Within transition-state theory on optB88-vdW//r2SCAN+rVV10 (no better than guessing on published processes), the initial uptake of RuO4 with no inhibitor on bare Ru(0001) versus amorphous Si3N4 with 4.3 F and 4.3 NH per nm² (precursor pressure at the surface 10 Pa) (remark: r2SCAN+rVV10 missed its lab check on sticking probabilities; first steps on ideal surfaces, not a film's selectivity; one patch of a glass that a learned potential made; the slab has a lower form; this approach missed its lab check on selectivity; uptake on Ru(0001) may be too high; uptake on fluorinated Si3N4 may be too high) is found to have a log10 of the uptake rate on Ru(0001) over that on fluorinated Si3N4 (150 °C) of 10.4, a log10 of the uptake rate on Ru(0001) over that on fluorinated Si3N4 (250 °C) of 9.3 and a log10 of the uptake rate on Ru(0001) over that on fluorinated Si3N4 (350 °C) of 9.0.